Calculated properties

low-density non-crystalline InGaZnO4 (mass density 5.53 g/cm³), O atom (of a hydroxyl; neighbours Ga at 1.94 Å (which has 5 O), In at 2.22 Å (6 O), In at 2.53 Å (6 O); H at 0.999 Å; 1.0 Å from the defect) at interstitial H (charge -1; as a hydroxyl; nearest metals In at 2.5 Å, Ga at 2.6 Å, In at 2.8 Å, In at 2.8 Å and Zn at 2.9 Å) / r²SCAN (remark: such values missed their lab check; a learned potential made the glass; it may ionize in a larger cell; metals trap two of the electrons, and in HSE06 such forms are almost never as stable as charge +1) / ¹⁷O quadrupole coupling constant (C_Q): -4.79 MHz / quadrupolar asymmetry parameter η_Q: 0.48